At the PBEsol level, AgSc (space group Cmcm) shows a lowest optical phonon at the zone centre (negative if imaginary) of 88.60 cm⁻¹.
According to r2SCAN+D3(BJ), PtS₆VZr (space group P3m1) (in the HfZrPtS₆ lattice) (remark: doubtful: the result may have an error that comes from the set-up or the analysis) has a lowest optical phonon at the zone centre (negative if imaginary) of -203.8 cm⁻¹.
At the HSE06+D3 level, HfS₃ (space group P2₁/m) (+4.5% strain applied along the [010] axis) shows a lowest optical phonon at the zone centre (negative if imaginary) of 69.95 cm⁻¹.
At the r²SCAN level, MnP-type WP (space group Pnma) (+3% biaxial strain in the (001) plane) shows a lowest optical phonon at the zone centre (negative if imaginary) of 120.8 cm⁻¹.
At the r²SCAN level, PtNi5 (space group Cmmm) (on the lattice of CoNi5) shows a lowest optical phonon at the zone centre (negative if imaginary) of 160.8 cm⁻¹.
According to PBEsol, Al₂Hf₆Pt (space group P6̄2m) (at 2 GPa) has a lowest optical phonon at the zone centre (negative if imaginary) of 83.09 cm⁻¹.
At the PBEsol level, C₄GePb₅ (space group I4̄m2) ((001) plane strained biaxially by +1%, remaining dimensions unchanged) shows a lowest optical phonon at the zone centre (negative if imaginary) of 29.57 cm⁻¹.
At the PBEsol level, AlCu (space group P6/mmm) (-2.4% strain applied along the [11̄00] axis) shows a lowest optical phonon at the zone centre (negative if imaginary) of 62.61 cm⁻¹.
At the N12 level, pyrite-type N₂Si shows a lowest optical phonon at the zone centre (negative if imaginary) of 416.3 cm⁻¹, a mean electronic relative permittivity of 5.404, a long-wavelength refractive index (mean over directions) of 2.325 and a birefringence (extraordinary less ordinary index) of 0.000.
At the r²SCAN level, AuHf₂Nb (space group P4/mmm) shows a lowest optical phonon at the zone centre (negative if imaginary) of 93.45 cm⁻¹.
According to PET-OMat-S (machine-learned potential), Al₃NbNi₂ (space group P4/mmm) has a lowest optical phonon at the zone centre (negative if imaginary) of 123.7 cm⁻¹.
At the PBEsol level, tetragonal perovskite O₃PbTi (sheared by +1.5% between the [110] and [001] axes) (remark: doubtful: it relaxed to a cell whose proportions differ from the given one's by over 8%) shows a lowest optical phonon at the zone centre (negative if imaginary) of 93.82 cm⁻¹.
At the r²SCAN level, MgZrPbO5 (space group P-1) shows a lowest optical phonon at the zone centre (negative if imaginary) of 87.34 cm⁻¹, a mean electronic relative permittivity of 4.783 and a long-wavelength refractive index (mean over directions) of 2.187.
According to PET-MAD-S 1.6 (machine-learned potential), GaAl2N3 (space group I4/mmm) (at 10 GPa) has a lowest optical phonon at the zone centre (negative if imaginary) of 214.8 cm⁻¹, a mean lattice thermal conductivity at 300 K of 31.07 W/(m K), a lattice thermal conductivity across the c axis at 300 K of 33.87 W/(m K), a lattice thermal conductivity along the c axis at 300 K of 25.45 W/(m K) and a mean lattice thermal conductivity at 300 K with a single isotope of each element of 31.35 W/(m K).
At the HSE06 level, Ga₃La₂Sr (space group P4/mmm) shows a lowest optical phonon at the zone centre (negative if imaginary) of 51.30 cm⁻¹.
At the MACE-MPA-0 (machine-learned potential) level, As₄Ga₂InSb (space group Pmm2) (in the InGa₂AlAs₄ lattice) shows a lowest optical phonon at the zone centre (negative if imaginary) of -38.30 cm⁻¹.